compound	symmetry	case	method	remark	result
Sr2Pd4SnSb3 (strontium palladium tin antimonide)	P-4m2	neutral interstitial oxygen atom, 30 atoms per supercell	DFT-PBEsol	-	density of states N(E) averaged over approximately EF ± 0.4 eV 0.451 states/eV per atom
MgSc4PtCu2	R-3m	-	r2SCAN+D3(BJ)-ATM	doubtful: it includes the strain energy of another functional's geometry	formation energy from the elements -0.50 eV atom⁻¹
La2YScO6 (lanthanum yttrium scandium oxide)	P2_1/c	(010) surface plane, 11.8 Å thick film	DFT-PBEsol	-	electron affinity 2.01 eV
intermetallic Y2ScGa6(10-10) surface	P6/mmm	19.0 Å thick film	HISS	-	density of states N(E) averaged over approximately EF ± 0.2 eV 0.371 states/eV per atom